First-principles data

formula	space group	case	functional	E_vac − EF [eV]
Ti3Rh4Au	R-3m	(10-10) facet, 5.0 Å film	GGA-PBEsol	4.24